Crystal & Symmetry & Case & Method & Remark & Enthalpy of formation [eV atom⁻¹] \\
\hline
Ni$_3$CoSe$_2$S$_2$ & Cmm2 & superlattice with 1/1 periodicity & DFT (PBEsol) & - & -0.36 \\
HfZrTi2Ge8 & Pmm2 & 1 + 1 superlattice & DFT-LDA & doubtful: it includes the strain energy of another functional's geometry & -0.57 \\
CoLaSr & Cmcm & - & DFT (PBEsol) & - & 0.02 \\
AgCuRu$_2$Mg$_4$ & P4/mmm & superlattice with 2/2 periodicity & rMS-RPBEl & doubtful: it includes the strain energy of another functional's geometry & 0.01 \\
Cd$_6$YLa & P4/mmm & superlattice with 3/3 periodicity & PET-OMAD-S (machine-learned potential) & - & -0.28 \\
ordered Sc$_3$Si$_{0.5}$Ge$_{0.5}$S$_2$ & Pmmn & superlattice with 2/2 periodicity & SevenNet-0 (machine-learned potential) & - & -1.56 \\
ordered ZnSi$_{0.5}$Ge$_{0.5}$PSb & P1 & superlattice with 1/1 periodicity & DFT (PBEsol) & - & -0.09 \\
AgCa$_2$N & Cmcm & - & r²SCAN+rVV10 & doubtful: it includes the strain energy of another functional's geometry & -0.74 \\